Formula  Symmetry  System  Functional  Remark  Mean electron effective mass [m_e]
Sr₃Y₂Ag₂O₅Se₂  I4/mmm  -  LDA  -  0.23
Ca₂InIO₆  R3  -  LAK  doubtful  0.71
InAl₂NP₂  I4̄m2  -  TASK  -  0.16
NaSrAs  F4̄3m  -  PBEsol  -  0.17
Li₃F₂Cl  P3̄m1  -  PBEsol  -  0.76
HgZn₃Te₄  P3m1  -  LDA  -  0.06
Mg₃BAsO₃  P6₃/mmc  -  r2SCAN  -  0.15
Rb₂CdF₂I₂  I4/mmm  -  r2SCAN+D3(BJ)  -  0.42
Rb₂TlSbO₄  Imm2  -  r2SCAN+D3(BJ)-ATM  -  0.73
Zn4STe3  Cm  -  HSE06  -  0.15
SrZn2Cl2F4  Cm  -  r2SCAN  -  0.48
Mn3Mg2STe4  R3m  -  r2SCAN  not the ground state  0.18
Li₄OI₂  I4/mmm  -  r2SCAN  -  0.67
CsInSe₂  I4̄m2  -  PBEsol  -  0.17
SrLu₂S₄  Fd3̄m  -  PBEsol  -  0.48
half-Heusler TiCoSb  -  -0.75% equibiaxial strain in (001)  PBEsol  doubtful  2.05
BaSrAg₂Te₂F₂  P4mm  -  AM05  -  0.22
CaMg₂S₃  Immm  -  r2SCAN+D4  -  0.46
SrMg₅Sb₄  P3̄m1  -  LDA  -  0.32
In₃AlP₃Sb  R3m  -  HISS  -  0.17
BVO₄  I4₁/amd  -  mBJ  -  2.56
MgCdZn₂O₄  I4̄2m  -  vdW-DF3-opt2  -  0.17
Rb₂KAt₃  P3̄m1  -  PBEsol  -  0.26
TiSi₃C₄  R3m  -  GFN1-xTB (tight binding)  -  2.20